First-principles data

When GaAl2B3N6 (space group P-6m2) is calculated with HSE06 hybrid DFT, the computed energy band gap is 2.23 eV. When Ga2AlPAs2 (space group Cm) (biaxial ε∥ = +1%, (001) plane) is calculated with HSE06@PBE, the computed energy band gap is 1.98 eV. When Sb4AlP2As3 (space group I-4m2) (constrained to the In4AlP2As3 lattice) is calculated with HSEsol, the computed energy band gap is 0.00 eV. When a sheet of In3GaSe3S (-0.75% equibiaxial in-plane strain) is calculated with HSE06@PBE, the computed energy band gap is 2.60 eV. We ran GGA-PBE on tetragonal strontium hafnate (ε_[100] = +0.75%, uniaxial) and found that its computed energy band gap is 4.02 eV. As measured, unstrained SrHfO3 (cubic perovskite, Pm-3m) has a band gap of 6.1 eV. When Sn3GeO8 (space group Immm) (shear strain of +2.25% between the [010] and [100] directions) is calculated with GGA-PBE, the computed energy band gap is 0.74 eV. We ran LAK on KLiTa2O6 (space group R3m) and found that its computed energy band gap is 2.24 eV. We ran GGA-PBEsol on AgSi2 (space group I4/mcm) (constrained to the CuSi2 lattice) and found that its computed energy band gap is 0.00 eV. When MgCdSSe (space group R3m) is calculated with mBJ, the computed energy band gap is 1.91 eV. When Ni2SSe (space group R-3m) is calculated with GGA-PBE, the computed energy band gap is 0.00 eV. When HfNb2TiO8 (space group Pm) (under 8 GPa pressure) is calculated with HSE03, the computed energy band gap is 0.00 eV. When Ni6SbTe2 (space group I4mm) (biaxial ε∥ = +1%, (110) plane) is calculated with DFT-LDA, the computed energy band gap is 0.00 eV.